Calculated properties

| Compound | Case | Method | Remark | Result |
|---|---|---|---|---|
| slab model of the tetragonal HfO2 (100) surface (P42/nmc, free-standing, 8 cation layers) | indexed on a 3.6 × 3.6 × 5.2 Å cell, with 2 × (O replaced by 2 F) on each face per 37 Å² cell | one-shot HSE06 on r2SCAN+rVV10 orbitals and geometries | not checked against measurements; it may have no barrier to the lower form; rough, as the bare film leaves this phase; only metastable | reaction energy relative to the bare film per O replaced by 2 F, consuming HF and releasing H2O (negative if favorable) -1.857 eV |
| substrate-free Hf0.5Zr0.5O2 film with a thickness of 6 cation layers, cut parallel to the (001) plane of the polar Pca21 crystal | polar axis c, Hf and Zr in alternate planes, in-plane lattice relaxed, with areas as cut, with 1 × (OH⁻ added on the positive face and H⁺ added on the negative face) per 26 Å² cell | PBEsol on r2SCAN+rVV10 geometries | not checked against measurements; rough, as the bare film leaves this phase | H2O adsorption energy per pair of charges placed on the faces, relative to the clean slab (negative if exothermic) 0.742 eV |